Simulation summary

Crystal & Symmetry & System & Functional & Average nearest-neighbor distance [Å] & Height difference between the highest and lowest nuclei in the film [Å] & Shortest interatomic distance [Å] \\
\hline
hexagonal V$_{4}$ZnAlC$_{2}$ & P$\bar{6}$m2, No. 187 & (11$\bar{2}$0) slab, film thickness 5.8 Å & DFT (r2SCAN) & 2.100 & 4.378 & 1.902 \\